DFT results

| formula | symmetry | system | method | remark | result |
|---|---|---|---|---|---|
| (010)-oriented V5Co surface | Cmmm | 12.2 Å slab | DFT (PBEsol) | - | density of states within about 0.2 eV of the Fermi level 1.327 states/eV per atom |
| InP | - | Ir_In defect, 1 of 16 replaced | DD-RSH-CAM | doubtful: the step to a band edge, which was taken from another method's bands, may not hold here | calculated gap between filled and empty levels 0.000 eV |
| YNi12 | I4/mmm | neutral O interstitial, 26-atom cell, from the pure elements | DFT (PBEsol) | - | defect formation energy -2.10 eV |
| Bi2Al4O9 | Pbam | As substituting for O (site 3 of 4), 1 in 18 | PBEsol+SOC | - | net spin moment of the cell 0.999 μB; largest spin moment on one atom 0.341 μB; largest orbital moment on one atom, in size 0.017 μB |
| CsCaAt3 | P6_3/mmc | - | HISS | - | calculated widest gap near the Fermi level 3.861 eV; calculated gap between filled and empty levels 3.861 eV |
| (100)-oriented CoAgAl2 surface | I-4m2 | 5.5 Å slab | r2SCAN+rVV10 | - | density of states within about 0.2 eV of the Fermi level 0.645 states/eV per atom |
| TiV2N | P4/nmm | - | PET-MAD-S 1.6 (machine-learned potential) | - | lowest optical phonon at the zone centre (negative if imaginary) 110.2 cm⁻¹ |
| Ba2YB2O6Cl | P2_1/m | V_Ba× defect (15-fold site), 48-atom supercell | r2SCAN meta-GGA | - | calculated widest gap near the Fermi level 4.730 eV; calculated gap between filled and empty levels 0.000 eV |
| (100)-oriented V3C surface | Pnma | 8.2 Å slab | SOGGA | doubtful: it includes the strain energy of another functional's geometry | surface energy 3.83 J/m² |
| LiZrNiIn | F-43m | Pt_Ni defect, 1 of 8 replaced | HSE06 hybrid DFT | - | calculated widest gap near the Fermi level 0.743 eV; calculated gap between filled and empty levels 0.743 eV |
| SbSe2 | C2/m | sheet, 1 layer | r2SCAN+D3(BJ) | - | hole mass (harmonic mean over directions) 0.310 m_e |
| B2NAs | C2 | isolated sheet, layer number N = 1 | rev-vdW-DF2 | - | calculated smallest direct gap 1.158 eV |
| Au14ZnIn | P4/mmm | - | r2SCAN meta-GGA | - | lattice constant a 5.830 Å; lattice constant c 8.252 Å |
| Ti6NO2 | P-31m | O_i× defect, relative to the pure elements, supercell of 27 atoms | BLYP | doubtful: it includes the strain energy of another functional's geometry | defect formation energy -4.75 eV |
| KCuHfS3 | Cmcm | Cu_Hf× defect, 36-atom supercell | AM05 | doubtful: the moment doesn't fit the electron count, so bands are partly filled on this k-mesh | net spin moment of the cell 0.606 μB; largest spin moment on one atom 0.143 μB |
| MgSc2Au | P4/mmm | - | SOGGA | - | density of states within about 0.4 eV of the Fermi level 0.745 states/eV per atom |
| MgCd3SSe3 | Cm | (010) surface, 6.4 Å film | HSE06 hybrid DFT | - | electron affinity 3.57 eV |
| Sc4Ga2O | I4/mmm | - | DFT-LDA | doubtful: it includes the strain energy of another functional's geometry | energy of formation -1.39 eV per atom |
| (010)-oriented Mg2Y3Au3Zn surface | Amm2 | 13.0 Å slab | r2SCAN meta-GGA | - | surface energy 1.35 J/m² |
| Zr2RuGe2 | P4/mbm | V_Ru× defect, relative to the pure elements, supercell of 30 atoms | r2SCAN meta-GGA | - | defect formation energy 2.27 eV |
| Hf3ZrNi4Ga2Sb2 | C2 | - | r2SCAN meta-GGA | - | volume 17.7 Å³ per atom |
| (100)-oriented SrZnGa surface | Imm2 | 4.6 Å slab | HSE06 hybrid DFT | - | work function 2.84 eV |
| Na2AgAsS4 | Pmn2_1 | - | HSE06 hybrid DFT | - | onset of strong absorption (10 per μm) 3.175 eV; reflectance at 589 nm 14.93 %; refractive index at 589 nm 2.260; refractive index at 193 nm 2.041; extinction coefficient at 193 nm 1.058 |
| Ga2SeS | - | V_Ga× defect (next to 1 Ga, 2 S and 1 Se) in a sheet, 32-atom supercell | r2SCAN meta-GGA | - | height between the outermost atoms 5.027 Å; mean outward shift of the defect site's first shell of neighbours -0.282 Å; largest shift of a host atom 1.365 Å |